r²SCAN gives TlAcO3 (space group P21/m) a calculated band gap of 1.55 eV.
HSE06 predicts that TlBSe3 (space group Cc) has a calculated band gap of 1.56 eV.
HSE06 gives GaAl3Sb4 (space group P-43m) a calculated band gap of 1.12 eV.
r²SCAN+U predicts that manganese(II) orthosilicate olivine has a calculated band gap of 2.80 eV.